{"compound": "Co7ReFe8", "space_group": "I4/mmm, no. 139", "system": "dopants close together", "method": "r²SCAN", "shortest Re···Re pair distance d_min [Å]": 2.775}
{"compound": "Hf13Re2Te10", "space_group": "P1, no. 1", "system": "dopants close together", "method": "r²SCAN+rVV10", "shortest Re···Re pair distance d_min [Å]": 2.630}